First-principles data

Ga2AlSb3 (space group P31m, trigonal), Sn substituting for Al, 1 in 6 / GGA-PBEsol (remark: doubtful) / substitution energy: 0.71 eV
Ba2CaCu2ZnO6 (space group P4/mmm) / r²SCAN / lattice constant a: 3.856 Å / lattice constant c: 12.48 Å / density: 5.397 g/cm³ / mean distance to the nearest neighbour: 2.061 Å / shortest distance between two atoms: 1.745 Å